Computed values

Hf5ZrZn4 (P4/mmm) by DFT (r2SCAN) => energy of formation -0.18 eV per atom
In3Pd12Co (P4/mmm) by DFT (r2SCAN) => energy of formation -0.35 eV per atom
CuK2Te2 (C2/m) by r2SCAN+rVV10 => energy of formation -0.78 eV per atom
Ag6SeSF2 (P1) by DFT (r2SCAN) => energy of formation -0.55 eV per atom